{"formula": "Zr3O2", "sg": "R-3c", "case": "(10-11) surface, 11.5 Å film", "xc": "MS-PBEl", "remark": "doubtful: it includes the strain energy of another functional's geometry", "surface energy σ [J/m2]": 1.60}
{"formula": "orthorhombic InNSc₂", "sg": "No. 63", "xc": "AM05", "remark": "doubtful: it includes the strain energy of another functional's geometry", "ΔE_f [eV per atom]": -1.31}
{"formula": "trigonal Ag₃In₄Sn", "sg": "No. 156", "xc": "SOGGA11", "remark": "doubtful", "average DOS within approximately ±0.4 eV of the Fermi level [states/eV per atom]": 0.378}
{"formula": "orthorhombic Ga₂Rh₂Sr", "sg": "No. 70", "xc": "DFT (PBEsol)", "average volume per atom [A^3/atom]": 20.0}
{"formula": "Zr2N", "sg": "P-3m1", "case": "(10-10) surface, 11.3 Å film", "xc": "hybrid DFT (HSE06)", "electron work function [eV]": 3.06}
{"formula": "triclinic Au₃Cu₇Ga₄", "sg": "No. 2", "case": "neutral V_Ga (next to 4 Au and 6 Cu), 28-atom cell", "xc": "DFT (PBEsol)", "average DOS within approximately ±0.4 eV of the Fermi level [states/eV per atom]": 0.313}
{"formula": "trigonal S₇SeV₂W₂", "sg": "No. 156", "case": "As_S (site 6 of 7), 1 in 21", "xc": "rVV10", "unit-cell edge length a [Å]": 3.233, "unit cell dimension c [Å]": 24.73, "avg. dopant–NN distance (3 neighbors) [Å]": 2.496, "ΔV/V (per-atom volumes) [%]": 0.266}
{"formula": "orthorhombic FH₂K₃", "sg": "No. 71", "case": "(100)-oriented surface, 3.9 Å film", "xc": "DFT-LDA", "remark": "doubtful: it includes the strain energy of another functional's geometry", "surface energy σ [J/m2]": 0.36}
{"formula": "AuIn8", "sg": "I4/mmm", "xc": "HISS", "average DOS within approximately ±0.2 eV of the Fermi level [states/eV per atom]": 0.365}
{"formula": "rhombohedral CrS₈Sb₃", "sg": "No. 166", "case": "isolated sheet, 1 layer", "xc": "rev-vdW-DF2", "magnetic moment per atom [μB/atom]": 0.11}
{"formula": "tetragonal Ni₅Rh₄", "sg": "No. 139", "case": "(100)-oriented surface, 3.9 Å film", "xc": "DFT (r2SCAN)", "average DOS within approximately ±0.2 eV of the Fermi level [states/eV per atom]": 1.008, "spin polarisation near the Fermi level [%]": -63.69, "maximum local spin moment [μ_B]": 1.166}
{"formula": "tetragonal Ge₂N₄Sn", "sg": "No. 122", "case": "neutral Sn_Ge, 28-atom cell", "xc": "hybrid DFT (HSE06)", "average outward relaxation of the first-neighbor shell around the defect [Å]": 0.165, "maximum change in position of a host atom [Å]": 0.203}
{"formula": "tetragonal Br₂Cl₂MgRb₂", "sg": "No. 139", "case": "(100)-oriented surface, 12.5 Å film", "xc": "hybrid DFT (HSE06)", "average nearest-neighbour interatomic distance [Å]": 2.808, "distance between the top and bottom atomic planes of the slab [Å]": 10.30, "shortest interatomic contact [Å]": 2.437}
{"formula": "tetragonal Ir₂Si₂Sr", "sg": "No. 139", "case": "(100)-oriented surface, 12.3 Å film", "xc": "hybrid DFT (HSE06)", "electron work function [eV]": 4.10}
{"formula": "tetragonal Al₄Ir₂NiPt", "sg": "No. 99", "case": "(110)-oriented surface, 10.4 Å film", "xc": "DFT (r2SCAN)", "surface energy σ [J/m2]": 1.83}
{"formula": "hexagonal OSc₃", "sg": "No. 182", "case": "neutral Nᵢ, 24-atom cell", "xc": "DFT (r2SCAN)", "maximum change in position of a host atom [Å]": 0.118}
{"formula": "tetragonal Ge₂NY₄", "sg": "No. 139", "case": "(001)-oriented surface, 22.6 Å film", "xc": "hybrid DFT (HSE06)", "average DOS within approximately ±0.2 eV of the Fermi level [states/eV per atom]": 0.606}
{"formula": "orthorhombic phosphorus", "sg": "No. 38", "case": "neutral V_P (site 3 of 4), 24-atom cell", "xc": "HSE06+D3(BJ)", "theoretical maximum gap around the Fermi energy [eV]": 0.601, "theoretical energy separation between the highest filled and lowest empty states [eV]": 0.577, "net spin magnetic moment per cell [μ_B]": 1, "maximum local spin moment [μ_B]": 0.280, "measured": "undoped P (bulk phosphorene (black phosphorus)): band gap = 0.3 eV (298 K, bulk)"}
{"formula": "PtInF6", "sg": "P-1", "case": "neutral H interstitial, 32-atom cell, from the pure elements", "xc": "DFT (r2SCAN)", "remark": "doubtful: it includes the strain energy of another functional's geometry", "defect formation enthalpy ΔH_f [eV]": -1.14}
{"formula": "rhombohedral Cd₄HgSTe₄", "sg": "No. 160", "xc": "Stillinger-Weber (force field)", "remark": "without LO-TO splitting", "maximum zone-center phonon frequency (no LO-TO splitting) [cm-1]": 331}
{"formula": "ZrTi2Nb6", "sg": "C2/m", "xc": "DFT (PBEsol)", "average volume per atom [A^3/atom]": 17.7}
{"formula": "trigonal AlLaO₆Pt", "sg": "No. 149", "case": "neutral Alᵢ, 27-atom cell", "xc": "DFT (PBEsol)", "average DOS within approximately ±0.4 eV of the Fermi level [states/eV per atom]": 0.490}
{"formula": "triclinic bismuth monobromide", "sg": "No. 2", "case": "Se_Bi (site 3 of 4), 1 in 16", "xc": "DFT (r2SCAN)", "remark": "doubtful: it includes the strain energy of another functional's geometry", "substitution energy [eV]": 0.10}
{"formula": "orthorhombic CoGeMn", "sg": "No. 62", "case": "(001)-oriented surface, 7.0 Å film", "xc": "DFT (r2SCAN)", "remark": "doubtful", "electron work function [eV]": 4.56}